The added W atom (originally bonded to 4 W) carrying 4 CO on W(110) with an adatom (surface unit cell of 1.77 nm²) was studied in r2SCAN+rVV10 (remark: a state may be metastable), where its Bader atomic charge of W equals 1.38 e, its total ligand charge from Bader analysis equals -4.20 e, its outward atomic displacement of W equals 0.25 Å, its length of the shortest bond between W and a surface atom equals 2.61 Å and its CN of W to the surface (remaining bonds, excluding ligands) equals 4.